Computed values

Task: estimate the optB88-vdW//rev-vdW-DF2 result for the reaction (CH3)2NNH2* → CH3N(CH2)NH2* + H* on Ru(0001) precovered with 1.9 (EtCp) per nm² (1.59 nm² cell) (remark: the same calculation in rev-vdW-DF2 missed its lab check on clean surfaces' barriers; the clean surface's cell may differ in width).
Answer: transition-state destabilisation relative to the clean surface, both energies referenced to the gas (positive = less stable) 0.73 eV

Q: What does RPBE//rev-vdW-DF2 give for the reaction MoF6* → MoF5* + F* on Mo(110) precovered with 5.3 H per nm² (1.12 nm² cell) (remark: DFT didn't follow the whole path; the saddle is mainly another motion than the bond's breaking; the clean surface's value is doubtful; further bonds break past the saddle; it binds differently on the clean surface)?
A: The transition-state destabilisation relative to the clean surface, both energies referenced to the gas (positive = less stable) is 0.37 eV.